Simulation summary

interstitial O in non-crystalline In-Zn oxide of metal ratio In:Zn = 1:3, charge 0, as a peroxide ion, with O bonded to Zn at 1.98 Å, Zn at 2.00 Å, and O bonded to Zn at 1.99 Å, In at 2.14 Å
functional: r2SCAN
remark: a learned potential made the glass
bond length d(O-O): 1.496 Å
largest harmonic vibrational wavenumber with only the defect atoms free to move: 862 1/cm
mean QTAIM charge of those O atoms: -0.71 e

self-trapped holes (a peroxide at charge +2) in amorphous In-Ga oxide (In:Ga = 1:5), charge +2, as a peroxide ion, with O bonded to Ga at 1.93 Å, In at 2.31 Å, and O bonded to Ga at 1.94 Å, Ga at 1.95 Å
functional: r2SCAN
remark: a learned potential made the glass
bond length d(O-O): 1.469 Å
largest harmonic vibrational wavenumber with only the defect atoms free to move: 904 1/cm
mean QTAIM charge of those O atoms: -0.71 e